Calculated properties

tetragonal RbBaAs in P4/nmm, #129, on the lattice of RbBaSb by WC -> calculated VBM–CBM gap 0.38 eV
anti-CdI2-type tantalum hemicarbide by optB88-vdW -> DOS within ~0.2 eV of EF 0.243 states/eV per atom, ⟨vF⟩ 4.576 10⁵ m/s